With transition-state theory on rev-vdW-DF2//r2SCAN+rVV10, we obtain for the reaction O-H* + HfCl4 → O-HfCl3* + HCl at a full inhibitor layer of methanesulfonic acid (bound by MeSO3H + OH* → CH3SO3* + H2O; 3.4 per nm²) on amorphous SiO2 surface with an OH density of 4.1 nm⁻² (1.45 nm² slab cell, gas phase at 10 Pa) (remark: not checked against measurements; one patch of a glass that a learned potential made; the slab has a lower form; with estimated vibrations) a log10 of the rate constant from the adsorbed state in s⁻¹ at 250 °C of -1.9.